First-principles data

Within HSE03, orthorhombic BiSbO4 [Cmmm, #65] (on the lattice of BiVO4) is found to have a computed band gap of 1.49 eV.